Simulation summary

kononovite (NaMg(SO<sub>4</sub>)F), (130) surface plane, terminated by 2 O, with OF beneath, from the bulk band edges | HSE06 hybrid DFT | electron affinity: 0.80 eV
beta-Y2Si2O7 in C2/m, (110) surface, ending in 2 O over Y, from the bulk band edges | r2SCAN meta-GGA | electron affinity: 1.59 eV
AgZn<sub>2</sub>InS<sub>4</sub> (silver zinc indium sulfide) in I-42m, (110) surface plane, Zn<sub>2</sub>S<sub>2</sub>-terminated, with AgInS<sub>2</sub> beneath, from the bulk band edges | HSE06 hybrid DFT | electron affinity: 4.50 eV
Be<sub>4</sub>Te<sub>3</sub>Se in P-4m2, (100) surface plane, Be<sub>2</sub>TeSe-terminated, with Be<sub>2</sub>Te<sub>2</sub> beneath, from the bulk band edges | HSE06 hybrid DFT | electron affinity: 3.04 eV
Ba6Hf5S16 in I4/mmm, (100) surface, ending in Ba6Hf5S16 over Ba6Hf5S16, from the bulk band edges | r2SCAN+rVV10 | electron affinity: 4.14 eV
beta-zinc tetraborate, (100) surface plane, O-terminated, with B beneath, from the bulk band edges | r2SCAN meta-GGA | electron affinity: 3.55 eV
C<sub>4</sub>H<sub>5</sub>LiO<sub>2</sub> in C2/c, (100) surface plane, H-terminated, with HC beneath, from the bulk band edges | HSE06 hybrid DFT | electron affinity: 1.17 eV
KNdGeS<sub>4</sub> in P2<sub>1</sub>, (10-4) surface plane, terminated by K (out of K<sub>2</sub>Nd<sub>2</sub>Ge<sub>2</sub>), with S, a half-occupied layer of K<sub>2</sub>Nd<sub>2</sub>Ge<sub>2</sub>, 3 S, S, 3 S, KNd<sub>2</sub>Ge<sub>2</sub> (out of K<sub>2</sub>Nd<sub>2</sub>Ge<sub>2</sub>) and 3 S beneath, from the bulk band edges | r2SCAN+rVV10 (remark: 4f levels left out) | electron affinity: 1.59 eV
titanium niobium oxide in Cm, (010) surface plane, TiNb<sub>2</sub>O<sub>7</sub>-terminated, with TiNb<sub>2</sub>O<sub>7</sub> beneath, from the bulk band edges | HSE06 hybrid DFT | electron affinity: 4.79 eV
Fe<sub>4</sub>O<sub>5</sub> (iron oxide) in Cmcm, (130) surface plane, terminated by a half-occupied layer of FeO, with FeO, O, Fe, O, FeO and FeO beneath, from the bulk band edges | r2SCAN+U | electron affinity: 3.46 eV
Cu<sub>2</sub>BeSnSe<sub>4</sub> (copper beryllium tin selenide) in I-4, (103) surface plane, terminated by a half-occupied layer of Sn, with Se beneath, from the bulk band edges | HSE06 hybrid DFT | electron affinity: 4.28 eV
Li<sub>4</sub>Sr<sub>3</sub>Si<sub>2</sub>N<sub>6</sub> in C2/m, (11-1) surface plane, Li-terminated, with LiSrN beneath, from the bulk band edges | HSE06 hybrid DFT | electron affinity: -0.29 eV